DFT results

## beta-Si3N4 (P63/m), Sn on Si's site, charge -2, Sn relaxed off the site, like an interstitial beside a vacancy, no free-carrier scattering, 1e20 defects/cm³, averaged over directions
r2SCAN + T-matrix and Boltzmann transport results
remark: this method missed its lab check on dopants that give free carriers; the defect's scattering is probably a little low; this method makes the pure crystal's conductivity far too high
added thermal resistivity at 300 K: 11 m K/kW